ordered Al0.5Ga0.5BiV2O8 [P1, triclinic] by PBEsol → V/N 11.3 Å^3/atom
Zr2NbCN2 [P-3m1, trigonal] by PBEsol → V/N 11.6 Å^3/atom